clean GaN(101̄0) with adsorbed TiCl₄, undissociated, 1.01 molecules/nm² by HSE06-D3//r²SCAN+rVV10 (remark: not checked against measurements; partly dissociated, with a bond stretched by over 18%) => adsorption energy, defined as E(adsorbate/surface) − E(surface) − E(free adsorbate) -3.89 eV